## Cs2KMoOF5 (space group I4mm)
DFT-r2SCAN results
formation energy: -2.82 eV/atom

## Fe6C (space group P-31m)
r2SCAN with spin-orbit coupling, self-consistent results
MAE per unit volume K in r2SCAN with self-consistent spin-orbit coupling: 3.48 MJ/m³
self-consistent r2SCAN magnetic anisotropy energy per magnetic atom: 0.281 meV

## V3Mn4Ga (space group Im-3m)
DFT-r2SCAN results
site magnetic moment (max.): 2.95 μB
μ0M: 0.43 T
absolute value of the spin polarization at EF: 94 %

## TiTaMn6 (space group P4/mmm), no spin
DFT-r2SCAN results
atomic volume: 12.0 Å³/atom

## SrCuScF6 (space group P-1)
DFT-r2SCAN results
density ρ: 4.24 g/cm3
energy relative to competing phases: 84 meV per atom
energy of cohesion: 5.21 eV/atom
Fermi-level density of states: 0.09 per eV per atom

## HfMnSn2 (space group Pbam), no spin
DFT-r2SCAN results
density ρ: 10.47 g/cm3
energy of cohesion: 3.98 eV/atom
Fermi-level density of states: 1.046 per eV per atom

## Ca5Zr3Ge7TeO28 (space group P2/m)
DD-r2SCANH with spin-orbit coupling results
calculated band gap: 5.67 eV

## 2H-YCuO2 (space group P6_3/mmc)
DFT-r2SCAN results
compression modulus: 128 GPa

## LaYTiO5 (space group Pnma)
r2SCAN+rVV10 results
density ρ: 5.17 g/cm3
energy relative to competing phases: 24 meV per atom
energy of cohesion: 7.21 eV/atom

## post-aragonite strontium carbonate
a fit to the RPA's screening (on r2SCAN's bands) results
inverse screening length: 1.49 Å⁻¹

## MgB2C2 (space group Pnnm), (100) facet
r2SCAN+rVV10 results
γ_surf: 1.69 J/m^2

## Sr5Ti5O13 (space group P-1)
r2SCAN+U results
formation energy: -3.22 eV/atom

## TiPd3Si3 (space group Pnma)
DFT-r2SCAN results
formation energy: -0.48 eV/atom

## Ba3SrMg2Ir2O12 (space group Pn-3m)
DFT-r2SCAN results
density ρ: 7.21 g/cm3
energy relative to competing phases: 3 meV per atom
energy of cohesion: 5.29 eV/atom

## BeIn2Si5S12 (space group P1)
DFT-r2SCAN results
modulus of rigidity: 20 GPa
tensile modulus: 49 GPa

## ThCoSn (space group P-62m)
DFT-PBEsol results
modulus of rigidity: 54 GPa
tensile modulus: 143 GPa